[DFT-PBEsol] ZrRh2Ni (P4/mmm, #123): bulk modulus B = 221 GPa
[MACE-MPA-0+D3(BJ) (machine-learned potential)] Rb2NaAgTiS4 (C222, #21): bulk modulus B = 23 GPa
[DFT-PBEsol] La2Mn4AlGa3C2 (I4mm): bulk modulus B = 145 GPa
[PET-OMAD-S+D3(BJ) (machine-learned potential)] CsKRbIrH6 (F-43m, #216): bulk modulus B = 29 GPa
[rVV10] ScHAt2 (P6_3/mmc, #194): bulk modulus B = 31 GPa
[PET-MAD-S 1.6 (machine-learned potential)] ordered Zn0.2Hg0.8S0.2Se0.8 (Imm2, #44): bulk modulus B = 51 GPa
[MACE-MPA-0 (machine-learned potential)] Ga2Al3S8 (C2/m, #12): bulk modulus B = 74 GPa
[HSE06+D3(BJ)] PtF2Br2 (Cmmm, #65): bulk modulus B = 30 GPa
[PET-OMat-S (machine-learned potential)] Nb6CuAg3 (Amm2, #38): bulk modulus B = 143 GPa
[DFT (LDA)] chalcopyrite BeGeN2: bulk modulus B = 213 GPa
[PBEsol+D3] Cu2SiS3 (Imm2, #44): bulk modulus B = 100 GPa
[PET-OMat-S (machine-learned potential)] ordered In0.5Ga0.5Y2N3 (Cm, #8): bulk modulus B = 121 GPa